First-principles data

rev-vdW-DF2 gives atomic C on the TiN(100) surface (carbon coverage of 1.4 nm⁻², most stable position) (remark: run without spin, though it may be magnetic) a maximum host-atom displacement Δr_max of 0.17 Å and a host-lattice strain energy of 0.49 eV.
HSE06 on r2SCAN geometries gives an O atom (bonded to 2 In and 1 Ga; 2.50 Å from the defect) at an O vacancy holding one H (charge -1; as H on metal; the missing O was bonded to 2 In and 2 Zn; nearest metals In at 1.7 Å, Zn at 1.9 Å, In at 2.1 Å, Zn at 2.4 Å and Ga at 3.4 Å) in melt-quenched amorphous InGaZnO₄ (quench rate 3 K/ps) (remark: such values missed their lab check; a learned potential made the glass; it may ionize in a larger cell; metals trap two of the electrons, and in HSE06 such forms are almost never as stable as charge +1) a ¹⁷O quadrupolar coupling constant C_Q of 5.66 MHz.
PBEsol on r2SCAN+rVV10 geometries predicts that a polar o-phase (Pca21) Hf₀.₅Zr₀.₅O₂ (111) layer between two grounded Rh (111) contacts (6 cation planes thick, ordered alloy, fcc Rh strained to fit the film, abrupt single-domain model, polarization counted from cubic fluorite, with 1/2 F added for each outermost cation at its top interface) (remark: not checked against measurements; rough, as the potential in the film isn't linear) has a Δ[(φn,top + φn,bottom)/2] between polarization states (up − down) of 0.19 eV.
r2SCAN+rVV10 gives the band of the O-H stretch of OH bonded to Hf (the highest in wavenumber of 3 such; one mode per cell) at the reacting site before the step Hf-O-H* + Zr(NMe2)4 → Hf-O-Zr(NMe2)3* + HNMe2 (earlier: HfCl4 binds at O-H and loses Cl as HCl, then H2O replaces the grafted group's Cl with OH, releasing HCl (three times)) on hydroxylated α-cristobalite SiO₂(101) (single silanols, 4.9 OH/nm²) (1.6 nm² supercell) an avg. bond length (stretching bonds) of 0.954 Å and a longitudinal interatomic force constant (Cartesian IFC) of the bond of 53.3 eV/Å².
HSE06-D3(BJ)//r2SCAN+rVV10 gives the etch step (*N)2(*NH)SiF + HF(g) + NH3(g) → (*N)(*NH)SiF2 + *NH + NH3(g) (HF breaking the Si-N back bond (to *N), with NH3 as the proton's relay) on amorphous Si3N4 with 4.3 NH2 and 4.3 NH per nm² (at the Si that starts bonded to F at 1.61, N at 1.70, N at 1.78 and N at 1.82 Å, whose 1.78 Å bond breaks, 1.16 nm² cell) (remark: r2SCAN+rVV10 missed its lab check on barriers; a higher saddle may lie on the way; its edge-sharing tetrahedra may be unusually reactive; one patch of a glass that a learned potential made; one site of one small amorphous model; other bonds change too; the saddle covers only part of the step; the surface is metastable, as it has a lower form) a barrier from an intermediate, ΔEa of 2.16 eV, a saddle-point energy relative to the separated-reactant asymptote of -0.20 eV and a back-reaction barrier from an intermediate of 1.66 eV.
r2SCAN predicts that interstitial In near the a-SiO₂/a-InGaZnO₄ interface (model 2) (0.6 Å into the amorphous SiO2 from interface 1, bonded to 6 O at charge +3, bonded to 6 O at charge +1, Fermi level at the VBM of amorphous InGaZnO4, against tetragonal In) (remark: one site in one model; includes a wider rearrangement of the stack; not converged with the cell's size; not checked against measurements) has a ΔEf, charge state +3 of -5.03 eV.
ωB97X-D3(BJ) predicts that the ligand-exchange pathway from IrH₃F₃ + SiH₄ to IrH₄F₂ + SiH₃F in the gas phase (remark: a species has a lower, rearranged form; a species is a high-lying quartet, not what would really form) has a transition-state entropy at 298 K and 1 bar (relative to the separated reactants, quartet path, step 1 of 2) of -135.0 J/(mol K) and a zero-point contribution to the transition-state enthalpy (relative to the separated reactants, quartet path, step 1 of 2) of -3.2 kJ/mol.
transition-state theory with Eckart tunneling on PW6B95-D3(BJ)//ωB97X-D3(BJ) gives the protonolysis reaction SiH(CH₃)(OCH₃)₂(g) + CH₃OH(g) → SiH(OCH₃)₃(g) + CH₄(g) (remark: the same calculation in ωB97M-V missed its lab check on rates) a log10 rate constant (cm3 molecule-1 s-1, 100 °C, high-P limit) of -36.0, a log10 rate constant (cm3 molecule-1 s-1, 200 °C, high-P limit) of -31.7, a log10 rate constant (cm3 molecule-1 s-1, 300 °C, high-P limit) of -28.8 and a log10 rate constant (cm3 molecule-1 s-1, 400 °C, high-P limit) of -26.8.